Task: estimate the HSE06+D3 result for shcherbinaite (vanadium(V) oxide).
Answer: onset energy of strong light absorption (abs. coeff. 10/μm) 3.998 eV, reflectivity R(λ = 589 nm) 13.81 %, refractive index at a wavelength of 589 nm 2.183, 589 nm extinction coefficient 0.000, refractive index at a wavelength of 193 nm 2.002 and 193 nm extinction coefficient 1.073
As measured, it has a refractive index of 2.42.